First-principles data

Crystal & Symmetry & Case & Method & Remark & Result \\
\hline
SnZrSe2S2 & P-4, tetragonal & at 3 GPa & DFT (r2SCAN) & - & electron band mass 0.57 m0 \\
AlMnCr & I4mm, tetragonal & - & MACE-MPA-0 (machine-learned potential) & without LO-TO splitting & top zone-centre optical mode 320 cm^-1 \\
ZrAl2MgO6 & P-3m1, trigonal & - & HSEsol & - & theoretical minimum direct band gap 3.179 eV \\
Zn3PdBa & Pm-3m, cubic & at 6 GPa & DFT-PBEsol & - & cell volume per atom 21 A^3/atom \\
Ti3SiC & Pm-3m, cubic & - & DFT-PBEsol & - & cell volume per atom 14 A^3/atom \\
orthorhombic GeS & Pnma & +5.4% shear strain between [010] and [001] & DFT (LDA) & doubtful: it relaxed to a cell whose proportions differ from the given one's by over 8% & electron band mass 0.19 m0 \\
NiRu3Co2 & Amm2 & +1.5% biaxial strain in the (100) plane & DFT (r2SCAN) & - & mean density of states in a window of roughly ±0.2 eV centred on EF 1.090 states/eV per atom; spin polarization ratio near the Fermi energy -5.13 %; maximum site-projected spin moment 1.864 μB; strain energy per atom 7.889 meV atom⁻¹; direction-averaged in-plane stress σip (positive for tension) 6.713 GPa \\
Pd3YbB2 & P6/mmm, hexagonal & - & DFT (LDA) & doubtful: the average over energy may be far from the value at the Fermi level itself, and can even change the other way & mean density of states in a window of roughly ±0.2 eV centred on EF 1.703 states/eV per atom \\